Relaxed structures from a DFT study of these cases:
- HfCl4 adsorbed on β-Si3N4(0001) with 6.0 Cl and 6.0 NH per nm²
- the reaction HfCl4 → HfCl4 (which only trades Cl with the surface, and is left with no bond to it) on β-Si3N4(0001) with 6.0 Cl and 6.0 NH per nm²
- the reaction N-H* + HfCl4 → N-HfCl3* + HCl on β-Si3N4(0001) with 6.0 Cl and 6.0 NH per nm²

They can include metastable forms and reference structures, such as a clean host or a free molecule. Learned potentials proposed many of the starting structures, and made any amorphous part.

A slab (Cl12H26HfN60Si45), relaxed in r2SCAN+rVV10 with the first 60 atoms held:
144
Lattice="13.1581 0 0 -6.5791 11.3953 0 0 0 27.5" pbc="T T F"
H 10.907 0.976 6
H 6.859 1.361 6
H 1.971 1.461 6
H 4.328 4.775 6
H 0.28 5.159 6
H 8.55 5.26 6
H -2.251 8.573 6
H 6.859 8.958 6
H 1.971 9.058 6
H 4.546 1.866 6.36
H -0.657 2.727 6.36
H 9.268 3.005 6.359
H -2.033 5.664 6.36
H 5.922 6.525 6.36
H 2.69 6.803 6.359
H 4.546 9.463 6.36
H -0.657 10.323 6.36
H -3.89 10.602 6.359
N 8.772 0 7.197
Si 10.487 0.212 7.197
Si 7.731 1.378 7.197
Si 1.52 2.207 7.197
N -0.203 2.392 7.197
N 4.609 2.426 7.197
N 8.752 2.779 7.197
N 2.193 3.798 7.197
Si 3.908 4.011 7.197
Si 1.152 5.177 7.197
Si 8.099 6.006 7.197
N -1.97 6.225 7.197
N 6.376 6.19 7.197
N 2.173 6.577 7.197
N -4.386 7.597 7.197
Si -2.672 7.809 7.197
Si 7.731 8.975 7.197
Si 1.52 9.804 7.197
N -0.203 9.989 7.197
N 4.609 10.023 7.197
N -4.406 10.375 7.197
N 4.386 0 8.649
N 10.985 1.02 8.649
N 1.97 1.372 8.649
N 6.782 1.406 8.649
Si 5.059 1.591 8.649
Si -1.152 2.42 8.649
Si 9.251 3.586 8.649
N -2.193 3.798 8.649
N 4.406 4.818 8.649
N 0.203 5.205 8.649
N 8.549 5.171 8.649
Si -1.52 5.39 8.649
Si 5.427 6.218 8.649
Si 2.672 7.384 8.649
N 4.386 7.597 8.649
N -2.173 8.617 8.649
N 1.97 8.969 8.649
N 6.782 9.003 8.649
Si 5.059 9.188 8.649
Si -1.152 10.017 8.649
Si -3.908 11.183 8.649
N 8.764 0.007 10.104
Si 10.484 0.204 10.096
Si 7.718 1.389 10.102
Si 1.517 2.21 10.089
N -0.209 2.39 10.09
N 4.626 2.406 10.147
N 8.748 2.789 10.096
N 2.2 3.796 10.099
Si 3.92 3.987 10.089
Si 1.161 5.178 10.093
Si 8.096 6.011 10.095
N -1.958 6.22 10.095
N 6.37 6.188 10.091
N 2.18 6.582 10.093
N -4.379 7.597 10.101
Si -2.663 7.807 10.1
Si 7.743 8.98 10.095
Si 1.512 9.809 10.096
N -0.215 9.995 10.1
N 4.615 10.013 10.098
N -4.395 10.386 10.097
N 10.982 1.022 11.541
N 1.991 1.381 11.537
Si -1.165 2.418 11.538
Si 9.25 3.601 11.548
N 4.399 4.823 11.528
N 0.211 5.172 11.541
N 8.563 5.18 11.544
Si -1.504 5.382 11.547
Si 2.675 7.388 11.549
N -2.181 8.63 11.55
N 1.998 8.975 11.537
N 6.795 8.981 11.545
N 6.779 1.406 11.574
N 10.963 3.799 11.625
Si 5.431 6.211 11.551
N 4.392 7.59 11.647
Si 5.08 9.176 11.552
Si -1.155 10.024 11.566
Si -3.896 11.189 11.559
N 4.392 0.016 11.69
Si 5.055 1.627 11.701
Si 7.799 1.334 12.945
N -0.154 2.413 12.899
N 8.74 2.727 12.92
Si 3.896 3.993 12.938
N 6.455 6.194 12.911
N -1.99 6.269 12.91
N 2.127 6.524 12.91
N -0.12 9.979 12.919
N 4.62 10.069 12.924
N -4.419 10.303 12.914
Si 10.507 0.207 12.984
Si 1.517 2.223 12.954
N 2.202 3.784 13.049
Si 1.155 5.147 12.985
Si 8.135 6.016 12.99
N -4.371 7.591 13.05
Si -2.677 7.809 12.989
Si 7.748 8.941 12.985
Si 1.558 9.807 12.981
N 2.24 11.374 13.011
N 4.621 2.481 13.169
H -0.603 2.669 13.769
H 9.217 2.973 13.778
H -1.97 5.752 13.78
H 6.024 6.544 13.757
H 2.534 6.828 13.784
H 4.642 9.551 13.793
H -0.58 10.197 13.795
H -3.895 10.504 13.758
Cl 1.918 1.25 14.72
Cl 4.341 5.063 14.69
Cl 6.916 1.136 14.806
Cl 10.983 1.089 14.789
Cl 0.16 5.13 14.789
Cl 8.652 5.142 14.782
Cl -2.165 8.65 14.792
Cl 6.744 8.924 14.795
Cl 2.078 8.953 14.788
Hf 4.565 2.364 15.487
Cl 4.448 0.22 16.437
Cl 6.214 3.378 16.813
Cl 2.917 3.249 16.926

A slab (Cl13H27HfN60Si45), relaxed in r2SCAN+rVV10 with the first 60 atoms held:
146
Lattice="13.1581 0 0 -6.5791 11.3953 0 0 0 27.5" pbc="T T F"
H 10.907 0.976 6
H 6.859 1.361 6
H 1.971 1.461 6
H 4.328 4.775 6
H 0.28 5.159 6
H 8.55 5.26 6
H -2.251 8.573 6
H 6.859 8.958 6
H 1.971 9.058 6
H 4.546 1.866 6.36
H -0.657 2.727 6.36
H 9.269 3.005 6.359
H -2.033 5.664 6.36
H 5.922 6.525 6.36
H 2.689 6.803 6.359
H 4.546 9.463 6.36
H -0.657 10.323 6.36
H -3.89 10.602 6.359
N 8.772 0 7.197
Si 10.487 0.212 7.197
Si 7.731 1.379 7.197
Si 1.52 2.207 7.197
N -0.203 2.392 7.197
N 4.609 2.426 7.197
N 8.752 2.779 7.197
N 2.193 3.798 7.197
Si 3.908 4.011 7.197
Si 1.152 5.177 7.197
Si 8.099 6.006 7.197
N -1.97 6.225 7.197
N 6.376 6.191 7.197
N 2.173 6.577 7.197
N -4.386 7.597 7.197
Si -2.672 7.809 7.197
Si 7.731 8.975 7.197
Si 1.52 9.804 7.197
N -0.203 9.989 7.197
N 4.609 10.023 7.197
N -4.406 10.375 7.197
N 4.386 0 8.649
N 10.985 1.02 8.649
N 1.97 1.372 8.649
N 6.783 1.406 8.649
Si 5.059 1.591 8.649
Si -1.152 2.42 8.649
Si 9.251 3.586 8.649
N -2.193 3.799 8.649
N 4.406 4.818 8.649
N 0.203 5.205 8.649
N 8.549 5.171 8.649
Si -1.52 5.389 8.649
Si 5.427 6.218 8.649
Si 2.672 7.384 8.649
N 4.386 7.597 8.649
N -2.173 8.617 8.649
N 1.97 8.969 8.649
N 6.782 9.003 8.649
Si 5.059 9.188 8.649
Si -1.152 10.017 8.649
Si -3.908 11.183 8.649
N 8.772 0 10.105
Si 10.488 0.205 10.097
Si 7.736 1.384 10.098
Si 1.513 2.209 10.098
N -0.214 2.389 10.097
N 4.618 2.419 10.098
N 8.755 2.789 10.098
N 2.193 3.798 10.105
Si 3.91 4.004 10.098
Si 1.157 5.182 10.098
Si 8.092 6.007 10.098
N -1.962 6.216 10.098
N 6.365 6.187 10.098
N 2.177 6.587 10.097
N -4.386 7.596 10.104
Si -2.67 7.802 10.098
Si 7.736 8.981 10.097
Si 1.513 9.806 10.097
N -0.214 9.987 10.097
N 4.616 10.015 10.097
N -4.403 10.386 10.097
N 10.969 1.025 11.55
N -2.19 8.623 11.549
N 1.982 8.98 11.549
N 6.786 8.986 11.549
N 4.386 0.001 11.646
N 1.982 1.384 11.551
N 6.786 1.389 11.551
Si 5.07 1.588 11.558
Si -1.16 2.413 11.557
Si 9.249 3.596 11.557
N -2.193 3.798 11.648
N 4.39 4.824 11.551
N 0.207 5.188 11.55
N 8.562 5.182 11.551
Si -1.509 5.386 11.557
Si 5.419 6.211 11.558
Si 2.67 7.394 11.557
N 4.386 7.596 11.647
Si 5.07 9.183 11.556
Si -1.161 10.011 11.556
Si -3.909 11.194 11.556
N -0.142 2.393 12.922
N 4.58 2.481 12.924
N 8.722 2.724 12.922
N 6.438 6.19 12.922
N -1.999 6.28 12.921
N 2.143 6.522 12.922
N -0.143 9.991 12.92
N 4.578 10.075 12.921
N -4.436 10.322 12.92
Si 10.465 0.218 12.99
Si 7.735 1.356 12.993
Si 1.537 2.221 12.993
Si 3.886 4.019 12.994
Si 1.157 5.153 12.992
Si 8.117 6.021 12.993
Si -2.692 7.818 12.992
Si 7.736 8.953 12.99
Si 1.535 9.819 12.99
N 8.772 -0.001 13.059
N 2.193 3.797 13.061
N -4.385 7.597 13.058
H 4.584 1.954 13.788
H -0.597 2.662 13.784
H 9.173 2.994 13.787
H -1.994 5.754 13.786
H 5.982 6.456 13.786
H 2.605 6.782 13.784
H 4.575 9.544 13.783
H -0.599 10.25 13.785
H -3.983 10.588 13.785
Cl 10.971 1.094 14.795
Cl 2.041 1.346 14.798
Cl 6.728 1.349 14.8
Cl 4.385 4.903 14.797
Cl 0.144 5.148 14.796
Cl 8.628 5.148 14.797
Cl -2.192 8.697 14.796
Cl 2.043 8.942 14.79
Cl 6.725 8.946 14.791
Cl 4.368 7.977 17.348
Cl 2.48 11.21 17.842
Cl 6.253 11.211 17.793
Hf 4.374 10.031 18.399
Cl 4.404 9.694 20.674

A slab (Cl13H27HfN60Si45), relaxed in r2SCAN+rVV10 with the first 60 atoms held:
146
Lattice="13.1581 0 0 -6.5791 11.3953 0 0 0 30" pbc="T T F"
H 10.907 0.976 6
H 6.859 1.361 6
H 1.971 1.461 6
H 4.328 4.775 6
H 0.28 5.159 6
H 8.55 5.26 6
H -2.251 8.573 6
H 6.859 8.958 6
H 1.971 9.058 6
H 4.546 1.866 6.36
H -0.657 2.727 6.36
H 9.268 3.005 6.359
H -2.033 5.664 6.36
H 5.922 6.525 6.36
H 2.69 6.803 6.359
H 4.546 9.463 6.36
H -0.657 10.323 6.36
H -3.89 10.602 6.359
N 8.772 0 7.197
Si 10.487 0.212 7.197
Si 7.731 1.378 7.197
Si 1.52 2.207 7.197
N -0.203 2.392 7.197
N 4.609 2.426 7.197
N 8.752 2.779 7.197
N 2.193 3.798 7.197
Si 3.908 4.011 7.197
Si 1.152 5.177 7.197
Si 8.099 6.006 7.197
N -1.97 6.225 7.197
N 6.376 6.19 7.197
N 2.173 6.577 7.197
N -4.386 7.597 7.197
Si -2.672 7.809 7.197
Si 7.731 8.975 7.197
Si 1.52 9.804 7.197
N -0.203 9.989 7.197
N 4.609 10.023 7.197
N -4.406 10.375 7.197
N 4.386 0 8.649
N 10.985 1.02 8.649
N 1.97 1.372 8.649
N 6.782 1.406 8.649
Si 5.059 1.591 8.649
Si -1.152 2.42 8.649
Si 9.251 3.586 8.649
N -2.193 3.798 8.649
N 4.406 4.818 8.649
N 0.203 5.205 8.649
N 8.549 5.171 8.649
Si -1.52 5.39 8.649
Si 5.427 6.218 8.649
Si 2.672 7.384 8.649
N 4.386 7.597 8.649
N -2.173 8.617 8.649
N 1.97 8.969 8.649
N 6.782 9.003 8.649
Si 5.059 9.188 8.649
Si -1.152 10.017 8.649
Si -3.908 11.183 8.649
N 8.772 0 10.105
Si 10.489 0.206 10.099
Si 7.736 1.384 10.098
Si 1.512 2.209 10.099
N -0.214 2.39 10.098
N 4.617 2.418 10.097
N 8.755 2.79 10.098
N 2.193 3.798 10.105
Si 3.91 4.004 10.098
Si 1.157 5.182 10.098
Si 8.092 6.008 10.098
N -1.962 6.217 10.098
N 6.365 6.187 10.098
N 2.177 6.588 10.097
N -4.386 7.597 10.105
Si -2.67 7.803 10.099
Si 7.735 8.981 10.099
Si 1.513 9.806 10.098
N -0.214 9.986 10.097
N 4.617 10.015 10.098
N -4.404 10.386 10.098
N 4.39 4.823 11.55
N 0.207 5.189 11.55
N 1.983 8.98 11.549
N 4.385 -0.001 11.647
N 10.969 1.026 11.551
N 1.982 1.384 11.551
N 6.785 1.389 11.55
Si 5.069 1.586 11.557
Si -1.16 2.413 11.558
Si 9.248 3.597 11.558
N -2.193 3.798 11.648
N 8.562 5.182 11.551
Si -1.51 5.386 11.557
Si 5.42 6.211 11.557
Si 2.671 7.396 11.557
N 4.386 7.597 11.648
N -2.19 8.622 11.551
N 6.786 8.987 11.551
Si 5.069 9.185 11.558
Si -1.161 10.01 11.557
Si -3.91 11.193 11.558
N -0.141 2.394 12.923
N 4.577 2.478 12.921
N 8.72 2.725 12.922
N 6.438 6.192 12.922
N -2.002 6.278 12.922
N 2.144 6.523 12.922
N -0.142 9.99 12.921
N 4.578 10.077 12.923
N -4.438 10.322 12.924
Si 10.464 0.221 12.993
Si 7.734 1.356 12.993
Si 1.537 2.223 12.994
Si 3.887 4.017 12.99
Si 1.158 5.155 12.99
Si 8.117 6.021 12.993
Si -2.693 7.817 12.994
Si 7.734 8.953 12.995
Si 1.536 9.82 12.991
N 8.772 0.001 13.059
N 2.194 3.799 13.06
N -4.386 7.598 13.061
H 4.576 1.951 13.785
H -0.599 2.655 13.787
H 9.175 2.99 13.786
H -2.006 5.749 13.785
H 5.983 6.462 13.784
H 2.611 6.782 13.782
H 4.576 9.549 13.786
H -0.599 10.25 13.786
H -3.98 10.586 13.787
Cl 10.965 1.099 14.797
Cl 2.047 1.352 14.799
Cl 6.722 1.35 14.796
Cl 4.393 4.896 14.79
Cl 8.628 5.148 14.797
Cl 0.144 5.154 14.794
Cl -2.187 8.692 14.799
Cl 2.048 8.947 14.792
Cl 6.719 8.943 14.797
Cl 4.033 7.378 17.376
Cl 2.194 4.108 17.809
Cl 0.285 7.363 17.787
Hf 2.249 6.331 18.397
Cl 2.502 6.492 20.676
